First-principles data

r²SCAN+U predicts that CaV4O9 in P4/n has an average net Bader charge per Ca atom of 1.66 e, an average net Bader charge per V atom of 2.11 e and an average net Bader charge per O atom of -1.12 e.
r²SCAN+rVV10 gives SnIn4Se8 in No. 160 a single-crystal elastic constant C11 of 78.0 GPa, a single-crystal elastic constant C12 of 35.3 GPa, a single-crystal elastic constant C13 of 28.5 GPa, a single-crystal elastic constant C33 of 90.6 GPa, a single-crystal elastic constant C44 of 14.3 GPa and a single-crystal elastic constant C14 of 10.9 GPa.
r²SCAN+U shifted to the HSE06 gap gives V2KCs2F7 in No. 139 an optical absorption edge at 1 μm⁻¹ (direct transitions only) of 4.34 eV, a computed onset–gap separation (E_onset − E_gap) of 0.71 eV, an optical absorption edge at 10 μm⁻¹ (direct transitions only) of 5.73 eV, an absorption coefficient at 589 nm from direct transitions of 0.00 per μm and a theoretical maximum power conversion efficiency of a 0.5 μm thick solar cell from direct absorption of 0.0 %.
DFT-r2SCAN predicts that WTaSi in No. 62 has an average QTAIM atomic volume of Ta of 14.5 Å³, an average QTAIM atomic volume of W of 16.6 Å³ and an average QTAIM atomic volume of Si of 15.0 Å³.
r²SCAN shifted to the HSE06 gap predicts that TiMgBi2O6 in No. 1 has a long-wavelength index of refraction of 2.21, an electronic dielectric constant of 4.90, a n at 589 nm of 2.29, a zero-frequency electronic birefringence Δn(0) of 0.100, a Δn at 589 nm of 0.116 and a reciprocal dispersive power of 23.
r²SCAN+rVV10 predicts that Y4GeTe2Se in No. 10 has an average net Bader charge per Y atom of 1.70 e, an average net Bader charge per Ge atom of -2.23 e, an average net Bader charge per Te atom of -1.46 e and an average net Bader charge per Se atom of -1.64 e.
r²SCAN+rVV10 gives C19H17NS in P-1 a magnitude of the S quadrupole coupling constant of 42.6 MHz and a highest nuclear quadrupole resonance frequency of sulfur of 22.7 MHz.
DFT-r2SCAN gives IrNi6W in No. 69 a mean atomic volume of 12 Å3/atom.
DFT-r2SCAN gives SnAgCa in No. 187 an imaginary part of the dielectric constant due to interband transitions at 0.5 eV of 22, an imaginary part of the dielectric constant due to interband transitions at 0.75 eV of 15, an imaginary part of the dielectric constant due to interband transitions at 1 eV of 9.4, an imaginary part of the dielectric constant due to interband transitions at 1.25 eV of 16, an imaginary part of the dielectric constant due to interband transitions at 1.5 eV of 30 and an imaginary part of the dielectric constant due to interband transitions at 2 eV of 23.
DFT-r2SCAN predicts that NiAu4Zn5 in P4/mmm has a Ni 3d orbital occupancy per atom of 9.1, an EF-referenced center of mass of the occupied Ni 3d partial DOS of -1.61 eV, an Au 5d orbital occupancy per atom of 9.8, an EF-referenced center of mass of the occupied Au 5d partial DOS of -5.16 eV, a Zn 3d orbital occupancy per atom of 10 and an EF-referenced center of mass of the occupied Zn 3d partial DOS of -7.80 eV.
DFT-r2SCAN predicts that Sr2CuP2O8 in No. 12 has an effective mass of electrons along the crystallographic b axis of 6.2 m0 and an electron effective mass along a direction 3° from [100] of 14 m0.
DFT-r2SCAN predicts that GaZnPtBa in No. 160 has a ΔEf of -0.7 eV per atom.
r²SCAN+rVV10 gives La6AsTe3S2 in No. 12 a reflectance trough wavelength of 610 nm and a R_min at the reflectivity dip of 12 %.
DFT-r2SCAN gives Zn3AgPd4 in No. 47 a ΔEf of -0.5 eV per atom.
DFT-r2SCAN gives MnTaZr2 in No. 99 a single-crystal elastic constant C11 of 262 GPa, a single-crystal elastic constant C12 of 76.3 GPa, a single-crystal elastic constant C13 of 100 GPa, a single-crystal elastic constant C33 of 154 GPa, a single-crystal elastic constant C44 of 54.0 GPa and a single-crystal elastic constant C66 of 44.6 GPa.
r²SCAN+rVV10 predicts that Ta2S in No. 129 has a PDOS(EF) of tantalum 5d orbitals per eV per atom of Ta of 0.79 and a PDOS(EF) of sulfur 3p orbitals per eV per atom of S of 0.11.